| crystal | space group | functional | remark | net magnetization [μB/atom] |
|---|---|---|---|---|
| LiAlTe2O6 | P3m1 | DFT-PBEsol | - | 0.00 |
| Li2O2 | Pnma | DFT (r2SCAN) | - | 0.00 |
| B2AsP | R3m | DFT (r2SCAN) | - | 0.00 |
| SrCdSe4C4N4 | P-1 | DFT (r2SCAN) | - | 0.00 |
| H2Si2O3 | P6mm | DFT (r2SCAN) | - | 0.00 |
| antiperovskite Ca3GeN | - | DFT (r2SCAN) | the magnetic order is undecided | 0.11 |
| Ti2BiLiO6 | R3 | DFT (r2SCAN) | - | 0.00 |
| VCs3Se4 | Pnma | r2SCAN+rVV10 | - | 0.00 |
| AlZn2CuS4 | I-4 | DFT (r2SCAN) | - | 0.00 |
| NbTlO3 | Pm-3m | DFT (r2SCAN) | - | 0.00 |
| NbTl3O4 | I-43m | DFT (r2SCAN) | - | 0.00 |
| ZnPd5Se | P4/mmm | r2SCAN+rVV10 | - | 0.00 |
| SbAs4 | R-3m | rev-vdW-DF2 | - | 0.00 |
| Pt4BaSb12 | Im-3 | DFT (r2SCAN) | - | 0.00 |
| SrBa3B8S16 | P422 | DFT (r2SCAN) | - | 0.00 |
| SnLi15Sb2 | P-3m1 | DFT (r2SCAN) | - | 0.00 |
| VNbB4 | P6/mmm | DFT (r2SCAN) | - | 0.00 |
| AlKF4 | P4/mbm | r2SCAN+rVV10 | - | 0.00 |
| BeCa2As2 | Ibam | DFT (r2SCAN) | - | 0.00 |
| CsInF4 | Amm2 | DFT-PBEsol | - | 0.00 |
| CaHSeI | Pnma | r2SCAN+rVV10 | - | 0.00 |
| NaGaSe2 | I-42d | DFT (r2SCAN) | - | 0.00 |
| CaSr2Ra | P4/mmm | DFT-PBEsol | - | 0.00 |
| ScTeCl | P42/mmc | r2SCAN+rVV10 | - | 0.00 |
| LaAsTe | Pnma | DFT (r2SCAN) | - | 0.00 |
| Al2Ga2Li | I4/mmm | DFT (r2SCAN) | - | 0.00 |
| NbOCl3·H2O | P21/m | PBE0 | - | 0.00 |
| Ga2SnO4 | Ama2 | DFT (r2SCAN) | - | 0.00 |
| GeWO4 | P2/c | r2SCAN+rVV10 | - | 0.00 |
| HfScN2 | I41/amd | DFT (r2SCAN) | - | 0.00 |
| Mg4SrSb2Te2 | R-3m | r2SCAN+rVV10 | - | 0.00 |
| In6ZnYP8 | F-43m | DFT (r2SCAN) | - | 0.00 |